First-principles data

[DFT (r2SCAN)] layered hexagonal (held flat) Al0.67Sc0.33N with P on 2.08% of the anion sites, stress-free, one quasi-random Al32Sc16PN47 cell (remark: not checked against measurements): energy difference from the wurtzite phase, E − E_wurtzite = 125.8 meV per formula unit
[TASK on r2SCAN geometries] InAlP2 (P-4m2) with Zn on 12.5% of the In sites (1.4×10²¹ cm⁻³), ordered alloy, periodic array of neutral dopants, at the undoped r2SCAN lattice, no spin-orbit coupling (remark: the same calculation in HSE06 missed its lab check): m_opt (pristine host, rigid-band model, equal hole density) = 0.676 mₑ, unscreened Drude plasma frequency of the pure host with equivalent rigid-band hole doping = 1.67 eV